With HSE06 hybrid DFT, we obtain for In_P near the pseudomorphic In0.5Ga0.5As/InP(001) heterointerface (2.1 Å into the InP from interface 1, at a site bonded to 4 In) (remark: one site in one model; this method missed its lab check) an isotropic In-115 hyperfine coupling of the atom with the most spin (charge state -1) of -89.4 MHz.

With HSE06 hybrid DFT, we obtain for C_O with added H near the a-Al2O3/a-InGaZn4O7 interface (6.6 Å into the amorphous InGaZn4O7 from interface 1) (remark: one site in one model; this method missed its lab check) an isotropic In-115 hyperfine coupling of the atom with the most spin (charge state +4) of 3307.1 MHz.